DFT results

With LDA, we obtain for monoclinic nitrogen in #4 (at 1 GPa) a volume of 15 Å³ per atom.